Within r2SCAN + Boltzmann transport, bcc Mo(110) surface with one Si adatom per surface cell (112 Å² surface cell) (remark: this method missed its lab check) is found to have a diffusivity of surface scattering, 1 - p (0 if perfectly specular) of 0.350, a ⟨Δρ·d⟩ per surface, average over current directions, thick film of 3.69 μΩ cm nm, an excess resistivity × film thickness per surface, thick-film limit, for current flow along [001] of 4.52 μΩ cm nm, an excess resistivity × film thickness per surface, thick-film limit, for current flow along [1-10] of 2.85 μΩ cm nm, a defect cross-section for diffuse scattering of 27.4 Å² and a Δ(ρd) at 1 defect/nm², relative to the clean surface of 2.89 μΩ cm nm.
Within scalar-relativistic ωB97M-V, the iodine–iridium neutral-atom pair in isolation (lowest electronic state found, relative to the separate atoms) (remark: not checked against measurements) is found to have a pair interaction energy at an interatomic distance of 0.4 Å of 8705.6 eV, a pair interaction energy at an interatomic distance of 0.45 Å of 6054.0 eV, a pair interaction energy at an interatomic distance of 0.5 Å of 4361.8 eV, a pair interaction energy at an interatomic distance of 0.6 Å of 2431.7 eV, a pair interaction energy at an interatomic distance of 0.7 Å of 1403.6 eV and a pair interaction energy at an interatomic distance of 0.8 Å of 833.3 eV.